Relaxed structures from a DFT study of the reaction N-H* + SiMe(OMe)3 → N-SiMe(OMe)2* + MeOH (first ligand exchange) on β-Si3N4(0001) with 6.0 NH2 and 6.0 NH per nm²

They can include metastable forms, forms that only their symmetry keeps from distorting, and reference structures, such as a clean host or a free molecule. Many lattices were held, and may come from another functional. Learned potentials proposed many of the starting structures, and made any amorphous part.

A slab (4 C, 57 H, 69 N, 3 O and 46 Si atoms), relaxed in r2SCAN+rVV10 with the first 60 atoms held:
179
Lattice="13.1581 0 0 -6.5791 11.3953 0 0 0 27.5" pbc="T T F"
H 10.907 0.976 6
H 6.859 1.361 6
H 1.971 1.461 6
H 4.328 4.775 6
H 0.28 5.159 6
H 8.55 5.26 6
H -2.251 8.573 6
H 6.859 8.958 6
H 1.971 9.058 6
H 4.546 1.866 6.36
H -0.657 2.727 6.36
H 9.268 3.005 6.359
H -2.033 5.664 6.36
H 5.922 6.525 6.36
H 2.69 6.803 6.359
H 4.546 9.463 6.36
H -0.657 10.323 6.36
H -3.89 10.602 6.359
N 8.772 0 7.197
Si 10.487 0.212 7.197
Si 7.731 1.378 7.197
Si 1.52 2.207 7.197
N -0.203 2.392 7.197
N 4.609 2.426 7.197
N 8.752 2.779 7.197
N 2.193 3.798 7.197
Si 3.908 4.011 7.197
Si 1.152 5.177 7.197
Si 8.099 6.006 7.197
N -1.97 6.225 7.197
N 6.376 6.19 7.197
N 2.173 6.577 7.197
N -4.386 7.597 7.197
Si -2.672 7.809 7.197
Si 7.731 8.975 7.197
Si 1.52 9.804 7.197
N -0.203 9.989 7.197
N 4.609 10.023 7.197
N -4.406 10.375 7.197
N 4.386 0 8.649
N 10.985 1.02 8.649
N 1.97 1.372 8.649
N 6.782 1.406 8.649
Si 5.059 1.591 8.649
Si -1.152 2.42 8.649
Si 9.251 3.586 8.649
N -2.193 3.798 8.649
N 4.406 4.818 8.649
N 0.203 5.205 8.649
N 8.549 5.171 8.649
Si -1.52 5.39 8.649
Si 5.427 6.218 8.649
Si 2.672 7.384 8.649
N 4.386 7.597 8.649
N -2.173 8.617 8.649
N 1.97 8.969 8.649
N 6.782 9.003 8.649
Si 5.059 9.188 8.649
Si -1.152 10.017 8.649
Si -3.908 11.183 8.649
N 8.773 0 10.128
Si 10.494 0.2 10.101
Si 7.739 1.39 10.101
Si 1.506 2.208 10.102
N -0.219 2.392 10.093
N 4.617 2.413 10.094
N 8.759 2.793 10.095
N 2.193 3.799 10.132
Si 3.914 3.998 10.102
Si 1.158 5.189 10.102
Si 8.085 6.006 10.102
N -1.963 6.211 10.095
N 6.36 6.191 10.095
N 2.181 6.59 10.094
N -4.386 7.597 10.135
Si -2.665 7.797 10.101
Si 7.737 8.988 10.103
Si 1.506 9.806 10.1
N -0.219 9.988 10.094
N 4.618 10.01 10.094
N -4.398 10.389 10.095
N 4.387 0.001 11.648
N 10.993 1.001 11.554
N 1.954 1.377 11.556
N 6.795 1.422 11.553
Si 5.077 1.589 11.557
Si -1.163 2.407 11.555
Si 9.244 3.6 11.558
N 10.963 3.797 11.648
N 4.412 4.803 11.555
N 0.215 5.22 11.556
N 8.53 5.175 11.558
Si -1.506 5.383 11.556
Si 5.416 6.208 11.555
Si 2.667 7.4 11.555
N 4.386 7.597 11.646
N -2.168 8.6 11.556
N 1.952 8.972 11.553
N 6.794 9.019 11.557
Si 5.073 9.185 11.556
Si -1.162 10.006 11.555
Si -3.91 11.2 11.556
N -0.151 2.43 12.931
N 4.563 2.455 12.937
N 8.749 2.727 12.943
N -2.023 6.247 12.937
N 6.421 6.224 12.938
N 2.174 6.527 12.939
N -0.158 10.016 12.937
N 4.557 10.046 12.937
N -4.4 10.321 12.938
Si 10.476 0.228 13.019
Si 7.721 1.361 13.02
Si 1.541 2.214 13.016
Si 3.9 4.027 13.018
Si 1.146 5.164 13.018
Si 8.114 6.009 13.018
Si -2.683 7.822 13.016
Si 7.724 8.962 13.018
Si 1.539 9.808 13.013
N 8.772 0.001 13.168
N 2.196 3.803 13.183
N -4.387 7.598 13.186
H 4.152 1.822 13.623
H 9.518 2.66 13.613
H -0.491 3.109 13.613
H -2.446 5.613 13.617
H 2.931 6.483 13.622
H 6.081 6.905 13.618
H 4.127 9.414 13.613
H -3.642 10.276 13.621
H -0.486 10.719 13.603
N 10.931 1.137 14.406
N 6.723 1.269 14.421
N 2.097 1.378 14.425
N 4.342 4.93 14.426
N 0.142 5.096 14.425
N 8.67 5.171 14.429
N -2.227 8.718 14.426
N 6.719 8.903 14.427
N 2.091 8.988 14.432
H 1.779 0.425 14.546
H 11.913 1.355 14.512
H 8.359 4.213 14.532
H -0.531 5.841 14.547
H -1.237 8.912 14.52
H 6.049 9.656 14.53
H 6.059 2.007 14.602
H 5.324 5.133 14.555
H 1.769 8.038 14.567
H 7.18 0.923 15.257
H 10.513 0.864 15.288
H 2.006 1.909 15.281
H 3.914 4.601 15.282
H 0.642 4.901 15.283
H 8.552 5.694 15.287
H -2.616 8.349 15.285
H 7.228 8.741 15.287
H 1.96 9.553 15.264
H 4.064 9.323 16.132
H -0.606 10.451 16.244
H 10.03 3.014 16.385
H 8.373 2.393 16.505
H 5.119 10.6 16.796
O 1.255 11.068 16.821
C 9.332 2.475 17.029
C 4.506 9.727 17.048
H 0.356 9.205 17.08
C 0.098 10.271 17.059
O 9.887 1.189 17.3
H 5.142 8.962 17.498
Si 2.471 11.319 17.904
H 9.191 3.034 17.96
O 3.5 10.07 18
H -0.381 10.541 18.007
C 8.362 0.213 19.591
H 7.611 1.009 19.584
H 1.312 10.707 19.991
H 9.158 0.502 20.282

A slab (3 C, 53 H, 69 N, 2 O and 46 Si atoms), relaxed in r2SCAN+rVV10 with the first 60 atoms held:
173
Lattice="13.1581 0 0 -6.5791 11.3953 0 0 0 27.5" pbc="T T F"
H 10.907 0.976 6
H 6.859 1.361 6
H 1.971 1.461 6
H 4.328 4.775 6
H 0.28 5.159 6
H 8.55 5.26 6
H -2.251 8.573 6
H 6.859 8.958 6
H 1.971 9.058 6
H 4.546 1.866 6.36
H -0.657 2.727 6.36
H 9.269 3.005 6.359
H -2.033 5.664 6.36
H 5.922 6.525 6.36
H 2.689 6.803 6.359
H 4.546 9.463 6.36
H -0.657 10.323 6.36
H -3.89 10.602 6.359
N 8.772 0 7.197
Si 10.487 0.212 7.197
Si 7.731 1.379 7.197
Si 1.52 2.207 7.197
N -0.203 2.392 7.197
N 4.609 2.426 7.197
N 8.752 2.779 7.197
N 2.193 3.798 7.197
Si 3.908 4.011 7.197
Si 1.152 5.177 7.197
Si 8.099 6.006 7.197
N -1.97 6.225 7.197
N 6.376 6.191 7.197
N 2.173 6.577 7.197
N -4.386 7.597 7.197
Si -2.672 7.809 7.197
Si 7.731 8.975 7.197
Si 1.52 9.804 7.197
N -0.203 9.989 7.197
N 4.609 10.023 7.197
N -4.406 10.375 7.197
N 4.386 0 8.649
N 10.985 1.02 8.649
N 1.97 1.372 8.649
N 6.783 1.406 8.649
Si 5.059 1.591 8.649
Si -1.152 2.42 8.649
Si 9.251 3.586 8.649
N -2.193 3.799 8.649
N 4.406 4.818 8.649
N 0.203 5.205 8.649
N 8.549 5.171 8.649
Si -1.52 5.389 8.649
Si 5.427 6.218 8.649
Si 2.672 7.384 8.649
N 4.386 7.597 8.649
N -2.173 8.617 8.649
N 1.97 8.969 8.649
N 6.782 9.003 8.649
Si 5.059 9.188 8.649
Si -1.152 10.017 8.649
Si -3.908 11.183 8.649
Si 10.492 0.201 10.101
Si 7.739 1.389 10.102
Si 1.506 2.208 10.101
N -0.218 2.393 10.093
N 4.619 2.413 10.095
N 8.759 2.792 10.094
N 2.193 3.799 10.132
Si 3.915 3.998 10.101
Si 1.159 5.189 10.101
Si 8.086 6.006 10.101
N -1.961 6.212 10.094
N 6.361 6.19 10.094
N 2.183 6.591 10.094
N -4.385 7.596 10.131
Si -2.664 7.798 10.101
Si 7.739 8.986 10.102
Si 1.505 9.803 10.103
N -0.219 9.988 10.092
N 4.617 10.01 10.095
N -4.4 10.389 10.094
N 2.193 11.393 10.131
N 4.383 0.003 11.643
N 10.989 1.005 11.551
N 1.951 1.376 11.555
N 6.797 1.419 11.556
Si 5.079 1.587 11.557
Si -1.164 2.409 11.553
Si 9.245 3.6 11.556
N -2.193 3.799 11.645
N 4.413 4.801 11.556
N 0.216 5.222 11.557
N 8.532 5.174 11.555
Si -1.506 5.385 11.555
Si 5.419 6.206 11.555
Si 2.671 7.401 11.553
N 4.389 7.598 11.649
N -2.168 8.601 11.554
N 1.945 8.969 11.561
N 6.797 9.014 11.556
Si 5.078 9.186 11.556
Si -1.166 10.01 11.551
Si -3.914 11.199 11.555
N -0.155 2.428 12.933
N 4.573 2.451 12.942
N 8.752 2.726 12.938
N 6.423 6.217 12.938
N -2.019 6.25 12.936
N 2.196 6.509 12.939
N -0.162 10.036 12.928
N 4.574 10.062 12.931
N -4.405 10.323 12.939
Si 10.481 0.236 13.021
Si 7.725 1.363 13.023
Si 1.537 2.207 13.017
Si 3.903 4.019 13.016
Si 1.147 5.153 13.016
Si 8.118 6.007 13.018
Si -2.683 7.824 13.015
Si 7.722 8.962 13.022
Si 1.529 9.819 13.02
N 8.778 -0.001 13.18
N 2.198 3.795 13.181
N -4.387 7.598 13.182
H 4.165 1.817 13.63
H 9.514 2.666 13.618
H -0.496 3.104 13.617
H -2.447 5.617 13.614
H 2.986 6.401 13.581
H 6.09 6.908 13.613
H -3.648 10.281 13.623
H -0.501 10.718 13.608
H 4.273 9.447 13.682
H 1.807 7.912 14.239
N 10.904 1.167 14.411
N 6.744 1.276 14.439
N 2.095 1.375 14.426
N 4.336 4.933 14.423
N 0.146 5.097 14.422
N 8.684 5.176 14.422
N -2.225 8.723 14.42
N 1.945 8.91 14.425
N 6.727 8.877 14.431
H 11.887 1.375 14.531
H 5.32 5.141 14.543
H -0.533 5.838 14.537
H -1.234 8.906 14.524
H 1.779 0.423 14.556
H 6.102 2.034 14.624
H 8.391 4.216 14.552
H 6.043 9.597 14.62
H 10.509 0.772 15.257
H 7.261 0.997 15.265
H 2.019 1.91 15.281
H 3.927 4.579 15.278
H 0.644 4.912 15.284
H 8.623 5.705 15.282
H -2.626 8.374 15.281
H 7.209 8.592 15.273
Si 2.394 9.293 16.006
O 3.936 9.871 15.997
H -0.462 10.353 16.106
H 2.955 7.002 16.666
O 1.536 10.535 16.676
H 5.464 10.908 16.872
C 0.162 10.399 17.006
H 1.271 7.349 17.067
C 2.281 7.768 17.064
C 4.621 10.276 17.17
H -0.02 9.505 17.614
H -0.138 11.276 17.585
H 5.013 9.407 17.712
H 3.971 10.851 17.84
H 2.566 7.966 18.102

A slab (3 C, 53 H, 69 N, 2 O and 46 Si atoms), relaxed in r2SCAN+rVV10 with the first 60 atoms held:
173
Lattice="13.1581 0 0 -6.5791 11.3953 0 0 0 27.5" pbc="T T F"
H 10.907 0.976 6
H 6.859 1.361 6
H 1.971 1.461 6
H 4.328 4.775 6
H 0.28 5.159 6
H 8.55 5.26 6
H -2.251 8.573 6
H 6.859 8.958 6
H 1.971 9.058 6
H 4.546 1.866 6.36
H -0.657 2.727 6.36
H 9.269 3.005 6.359
H -2.033 5.664 6.36
H 5.922 6.525 6.36
H 2.689 6.803 6.359
H 4.546 9.463 6.36
H -0.657 10.323 6.36
H -3.89 10.602 6.359
N 8.772 0 7.197
Si 10.487 0.212 7.197
Si 7.731 1.379 7.197
Si 1.52 2.207 7.197
N -0.203 2.392 7.197
N 4.609 2.426 7.197
N 8.752 2.779 7.197
N 2.193 3.798 7.197
Si 3.908 4.011 7.197
Si 1.152 5.177 7.197
Si 8.099 6.006 7.197
N -1.97 6.225 7.197
N 6.376 6.191 7.197
N 2.173 6.577 7.197
N -4.386 7.597 7.197
Si -2.672 7.809 7.197
Si 7.731 8.975 7.197
Si 1.52 9.804 7.197
N -0.203 9.989 7.197
N 4.609 10.023 7.197
N -4.406 10.375 7.197
N 4.386 0 8.649
N 10.985 1.02 8.649
N 1.97 1.372 8.649
N 6.783 1.406 8.649
Si 5.059 1.591 8.649
Si -1.152 2.42 8.649
Si 9.251 3.586 8.649
N -2.193 3.799 8.649
N 4.406 4.818 8.649
N 0.203 5.205 8.649
N 8.549 5.171 8.649
Si -1.52 5.389 8.649
Si 5.427 6.218 8.649
Si 2.672 7.384 8.649
N 4.386 7.597 8.649
N -2.173 8.617 8.649
N 1.97 8.969 8.649
N 6.782 9.003 8.649
Si 5.059 9.188 8.649
Si -1.152 10.017 8.649
Si -3.908 11.183 8.649
Si 10.492 0.201 10.101
Si 7.739 1.389 10.102
Si 1.506 2.208 10.101
N -0.218 2.394 10.093
N 4.619 2.413 10.096
N 8.759 2.791 10.094
N 2.193 3.799 10.132
Si 3.915 3.998 10.101
Si 1.159 5.189 10.101
Si 8.086 6.006 10.101
N -1.961 6.213 10.094
N 6.361 6.19 10.094
N 2.183 6.59 10.094
N -4.385 7.596 10.131
Si -2.664 7.798 10.101
Si 7.739 8.986 10.102
Si 1.505 9.803 10.102
N -0.219 9.988 10.093
N 4.617 10.01 10.095
N -4.4 10.389 10.094
N 2.193 11.393 10.131
N 10.989 1.006 11.55
N 4.383 0.002 11.645
N 1.952 1.376 11.555
N 6.798 1.417 11.557
Si 5.08 1.587 11.557
Si -1.164 2.41 11.553
Si 9.245 3.6 11.557
N -2.194 3.799 11.646
N 4.412 4.8 11.556
N 0.216 5.223 11.557
N 8.53 5.174 11.555
Si -1.506 5.386 11.556
Si 5.419 6.206 11.555
Si 2.672 7.4 11.552
N 4.389 7.598 11.649
N -2.168 8.602 11.554
N 1.945 8.967 11.56
N 6.796 9.014 11.556
Si 5.077 9.187 11.556
Si -1.165 10.01 11.552
Si -3.914 11.199 11.555
N -0.154 2.43 12.931
N 4.575 2.452 12.943
N 8.751 2.726 12.939
N 6.421 6.216 12.939
N -2.021 6.251 12.937
N 2.198 6.507 12.938
N -0.16 10.035 12.931
N 4.574 10.063 12.932
N -4.407 10.324 12.939
Si 10.482 0.237 13.02
Si 7.726 1.362 13.023
Si 1.538 2.207 13.018
Si 3.903 4.018 13.016
Si 1.147 5.153 13.015
Si 8.116 6.006 13.018
Si -2.687 7.824 13.013
Si 7.72 8.963 13.022
Si 1.532 9.817 13.018
N 2.199 3.795 13.182
N 8.768 7.598 13.181
N 2.199 11.393 13.179
H 4.171 1.818 13.634
H 9.513 2.666 13.618
H -0.495 3.107 13.615
H -2.45 5.617 13.614
H 2.991 6.395 13.576
H 6.088 6.907 13.613
H -3.649 10.276 13.621
H -0.495 10.722 13.61
H 4.265 9.446 13.679
H 1.831 7.906 14.229
N 10.906 1.172 14.407
N 6.749 1.27 14.443
N 2.093 1.374 14.427
N 4.336 4.934 14.423
N 0.146 5.101 14.422
N 8.682 5.175 14.423
N -2.235 8.733 14.413
N 1.959 8.905 14.418
N 6.725 8.879 14.432
H 11.889 1.382 14.522
H 5.319 5.141 14.544
H -0.533 5.842 14.532
H -1.251 8.955 14.501
H 1.781 0.42 14.551
H 6.117 2.032 14.643
H 8.391 4.216 14.552
H 6.048 9.606 14.621
H 10.516 0.772 15.252
H 7.266 0.966 15.261
H 2.007 1.907 15.283
H 3.925 4.582 15.279
H 0.644 4.922 15.284
H 8.621 5.705 15.282
H -2.622 8.387 15.281
H 7.21 8.596 15.273
Si 2.371 9.299 16.005
O 3.886 9.942 16.022
H -0.318 9.375 16.444
H 2.968 7.006 16.648
O 1.438 10.498 16.659
H -0.528 11.105 16.739
H 5.378 11.005 16.927
C 0.082 10.235 16.995
H 1.289 7.345 17.083
C 2.298 7.769 17.059
C 4.533 10.369 17.208
H 4.917 9.512 17.774
H 3.857 10.946 17.851
H 2.6 7.968 18.091
H -0.01 10.033 18.068

A slab (3 C, 53 H, 69 N, 2 O and 46 Si atoms), relaxed in r2SCAN+rVV10 with the first 60 atoms held:
173
Lattice="13.1581 0 0 -6.5791 11.3953 0 0 0 27.5" pbc="T T F"
H 10.907 0.976 6
H 6.859 1.361 6
H 1.971 1.461 6
H 4.328 4.775 6
H 0.28 5.159 6
H 8.55 5.26 6
H -2.251 8.573 6
H 6.859 8.958 6
H 1.971 9.058 6
H 4.546 1.866 6.36
H -0.657 2.727 6.36
H 9.269 3.005 6.359
H -2.033 5.664 6.36
H 5.922 6.525 6.36
H 2.689 6.803 6.359
H 4.546 9.463 6.36
H -0.657 10.323 6.36
H -3.89 10.602 6.359
N 8.772 0 7.197
Si 10.487 0.212 7.197
Si 7.731 1.379 7.197
Si 1.52 2.207 7.197
N -0.203 2.392 7.197
N 4.609 2.426 7.197
N 8.752 2.779 7.197
N 2.193 3.798 7.197
Si 3.908 4.011 7.197
Si 1.152 5.177 7.197
Si 8.099 6.006 7.197
N -1.97 6.225 7.197
N 6.376 6.191 7.197
N 2.173 6.577 7.197
N -4.386 7.597 7.197
Si -2.672 7.809 7.197
Si 7.731 8.975 7.197
Si 1.52 9.804 7.197
N -0.203 9.989 7.197
N 4.609 10.023 7.197
N -4.406 10.375 7.197
N 4.386 0 8.649
N 10.985 1.02 8.649
N 1.97 1.372 8.649
N 6.783 1.406 8.649
Si 5.059 1.591 8.649
Si -1.152 2.42 8.649
Si 9.251 3.586 8.649
N -2.193 3.799 8.649
N 4.406 4.818 8.649
N 0.203 5.205 8.649
N 8.549 5.171 8.649
Si -1.52 5.389 8.649
Si 5.427 6.218 8.649
Si 2.672 7.384 8.649
N 4.386 7.597 8.649
N -2.173 8.617 8.649
N 1.97 8.969 8.649
N 6.782 9.003 8.649
Si 5.059 9.188 8.649
Si -1.152 10.017 8.649
Si -3.908 11.183 8.649
Si 10.492 0.2 10.101
Si 7.739 1.389 10.1
Si 1.505 2.208 10.101
N -0.219 2.393 10.095
N 4.616 2.414 10.094
N 8.761 2.791 10.094
N 2.193 3.799 10.131
Si 3.913 3.998 10.1
Si 1.159 5.189 10.101
Si 8.086 6.006 10.101
N -1.961 6.211 10.095
N 6.361 6.19 10.094
N 2.182 6.59 10.095
N -4.385 7.597 10.13
Si -2.664 7.797 10.101
Si 7.739 8.987 10.1
Si 1.505 9.803 10.102
N -0.219 9.987 10.092
N 4.617 10.009 10.096
N -4.4 10.39 10.094
N 2.193 11.393 10.124
N 4.385 0.002 11.642
N 10.99 1.002 11.553
N 1.951 1.377 11.555
N 6.796 1.423 11.55
Si 5.079 1.588 11.554
Si -1.164 2.406 11.557
Si 9.245 3.6 11.558
N -2.193 3.797 11.65
N 4.41 4.802 11.555
N 0.215 5.22 11.557
N 8.533 5.175 11.555
Si -1.506 5.384 11.556
Si 5.418 6.205 11.556
Si 2.669 7.4 11.555
N -2.168 8.601 11.554
N 1.946 8.968 11.561
N 6.796 9.015 11.555
Si 5.077 9.185 11.556
Si -1.165 10.008 11.552
Si -3.911 11.201 11.554
N 4.387 7.596 11.653
N -0.159 2.411 12.94
N 4.57 2.452 12.938
N 8.743 2.731 12.94
N 6.424 6.218 12.939
N -2.016 6.252 12.938
N 2.186 6.514 12.943
N -0.163 10.025 12.931
N 4.569 10.056 12.937
N -4.403 10.326 12.937
Si 10.473 0.232 13.017
Si 7.718 1.365 13.02
Si 1.535 2.204 13.02
Si 3.898 4.017 13.012
Si 1.142 5.153 13.018
Si 8.12 6.008 13.017
Si -2.68 7.826 13.017
Si 7.727 8.964 13.016
Si 1.53 9.824 13.015
N 8.772 0.004 13.144
N 2.193 3.795 13.181
N -4.385 7.599 13.18
H 4.169 1.817 13.628
H 9.497 2.679 13.627
H -0.51 3.071 13.635
H -2.436 5.619 13.62
H 2.976 6.407 13.585
H 6.093 6.91 13.613
H -3.645 10.28 13.619
H -0.5 10.712 13.609
H 4.226 9.427 13.659
H 1.793 7.948 14.269
N 10.881 1.121 14.439
N 6.74 1.257 14.429
N 2.104 1.377 14.427
N 4.339 4.929 14.42
N 0.144 5.094 14.426
N 8.682 5.178 14.425
N -2.236 8.728 14.423
N 1.974 8.943 14.434
N 6.732 8.889 14.428
H 5.327 5.119 14.535
H -1.255 8.945 14.543
H 1.788 0.426 14.565
H 11.861 1.293 14.619
H 8.377 4.224 14.562
H -0.525 5.84 14.56
H 6.083 9.643 14.61
H 6.092 1.995 14.658
H 7.202 0.845 15.231
H 10.406 0.762 15.26
H 2.038 1.916 15.281
H 3.932 4.572 15.276
H 0.633 4.87 15.282
H 8.629 5.715 15.281
H -2.653 8.396 15.283
H 7.241 8.638 15.266
H 4.446 7.374 15.67
Si 2.255 9.335 16.057
O 1.939 10.933 16.29
O 3.836 9.189 16.51
C 4.44 7.909 16.628
H 1.343 7.202 16.916
H 5.474 8.047 16.951
H 0.156 8.497 17.034
C 1.216 8.261 17.166
H 8.719 1.257 17.377
H 3.924 7.293 17.376
C 8.778 0.177 17.533
H 3.197 11.321 17.908
H 1.467 8.386 18.223
H 1.454 11.287 18.285

A slab (3 C, 53 H, 69 N, 2 O and 46 Si atoms), relaxed in r2SCAN+rVV10 with the first 60 atoms held:
173
Lattice="13.1581 0 0 -6.5791 11.3953 0 0 0 27.5" pbc="T T F"
H 10.907 0.976 6
H 6.859 1.361 6
H 1.971 1.461 6
H 4.328 4.775 6
H 0.28 5.159 6
H 8.55 5.26 6
H -2.251 8.573 6
H 6.859 8.958 6
H 1.971 9.058 6
H 4.546 1.866 6.36
H -0.657 2.727 6.36
H 9.268 3.005 6.359
H -2.033 5.664 6.36
H 5.922 6.525 6.36
H 2.69 6.803 6.359
H 4.546 9.463 6.36
H -0.657 10.323 6.36
H -3.89 10.602 6.359
N 8.772 0 7.197
Si 10.487 0.212 7.197
Si 7.731 1.378 7.197
Si 1.52 2.207 7.197
N -0.203 2.392 7.197
N 4.609 2.426 7.197
N 8.752 2.779 7.197
N 2.193 3.798 7.197
Si 3.908 4.011 7.197
Si 1.152 5.177 7.197
Si 8.099 6.006 7.197
N -1.97 6.225 7.197
N 6.376 6.19 7.197
N 2.173 6.577 7.197
N -4.386 7.597 7.197
Si -2.672 7.809 7.197
Si 7.731 8.975 7.197
Si 1.52 9.804 7.197
N -0.203 9.989 7.197
N 4.609 10.023 7.197
N -4.406 10.375 7.197
N 4.386 0 8.649
N 10.985 1.02 8.649
N 1.97 1.372 8.649
N 6.782 1.406 8.649
Si 5.059 1.591 8.649
Si -1.152 2.42 8.649
Si 9.251 3.586 8.649
N -2.193 3.798 8.649
N 4.406 4.818 8.649
N 0.203 5.205 8.649
N 8.549 5.171 8.649
Si -1.52 5.39 8.649
Si 5.427 6.218 8.649
Si 2.672 7.384 8.649
N 4.386 7.597 8.649
N -2.173 8.617 8.649
N 1.97 8.969 8.649
N 6.782 9.003 8.649
Si 5.059 9.188 8.649
Si -1.152 10.017 8.649
Si -3.908 11.183 8.649
Si 10.492 0.201 10.102
Si 7.738 1.39 10.102
Si 1.505 2.208 10.102
N -0.219 2.393 10.093
N 4.618 2.413 10.095
N 8.76 2.792 10.094
N 2.193 3.799 10.132
Si 3.914 3.998 10.101
Si 1.159 5.189 10.101
Si 8.086 6.006 10.102
N -1.961 6.212 10.094
N 6.361 6.19 10.094
N 2.183 6.59 10.094
N -4.386 7.597 10.132
Si -2.665 7.798 10.101
Si 7.738 8.987 10.103
Si 1.505 9.803 10.103
N -0.22 9.989 10.092
N 4.617 10.01 10.096
N -4.4 10.39 10.094
N 2.192 11.393 10.132
Si -1.167 10.01 11.55
N 4.382 0.003 11.642
N 10.989 1.004 11.552
N 1.95 1.377 11.556
N 6.797 1.42 11.557
Si 5.079 1.587 11.557
Si -1.164 2.408 11.554
Si 9.246 3.6 11.557
N -2.193 3.799 11.645
N 4.413 4.8 11.557
N 0.216 5.223 11.557
N 8.532 5.175 11.556
Si -1.506 5.385 11.555
Si 5.419 6.206 11.555
Si 2.672 7.401 11.553
N 4.389 7.597 11.649
N -2.168 8.601 11.555
N 1.945 8.968 11.56
N 6.796 9.015 11.558
Si 5.077 9.186 11.557
Si -3.914 11.199 11.555
N -0.155 2.428 12.933
N 4.571 2.45 12.942
N 8.753 2.727 12.938
N -2.02 6.25 12.936
N 6.422 6.217 12.939
N 2.197 6.508 12.938
N -0.163 10.039 12.926
N 4.569 10.058 12.934
N -4.405 10.324 12.939
Si 10.48 0.235 13.022
Si 7.725 1.365 13.023
Si 1.537 2.207 13.018
Si 3.903 4.018 13.017
Si 1.147 5.154 13.016
Si 8.118 6.007 13.018
Si -2.683 7.824 13.016
Si 7.722 8.963 13.023
Si 1.527 9.82 13.017
N 8.776 -0.001 13.179
N 2.198 3.795 13.182
N -4.387 7.599 13.184
H 4.164 1.816 13.63
H 9.514 2.669 13.619
H -0.498 3.103 13.618
H -2.446 5.617 13.615
H 2.986 6.402 13.58
H 6.088 6.907 13.614
H -3.648 10.281 13.623
H -0.502 10.723 13.604
H 4.253 9.441 13.678
H 1.803 7.91 14.233
N 10.907 1.161 14.414
N 6.745 1.28 14.44
N 2.093 1.374 14.427
N 4.338 4.93 14.424
N 0.148 5.101 14.423
N 8.681 5.176 14.424
N -2.222 8.721 14.421
N 1.94 8.908 14.42
N 6.725 8.88 14.432
H 11.891 1.365 14.531
H 5.321 5.137 14.546
H -0.529 5.844 14.539
H -1.232 8.907 14.526
H 1.775 0.422 14.554
H 6.102 2.038 14.623
H 8.385 4.218 14.554
H 6.044 9.603 14.618
H 10.515 0.76 15.257
H 7.256 0.996 15.268
H 2.012 1.908 15.283
H 3.927 4.576 15.28
H 0.646 4.913 15.284
H 8.618 5.707 15.283
H -2.624 8.375 15.283
H 7.203 8.593 15.275
Si 2.313 9.295 16.019
O 3.841 9.907 16.071
H -0.59 10.503 16.06
H 2.872 6.999 16.661
O 1.402 10.511 16.667
H 1.176 7.329 17.018
C 0.021 10.355 16.958
H 5.404 10.841 16.994
C 2.183 7.755 17.053
C 4.433 10.412 17.256
H -0.198 9.365 17.379
H -0.262 11.11 17.696
H 3.812 11.192 17.712
H 4.593 9.615 17.992
H 2.435 7.934 18.102
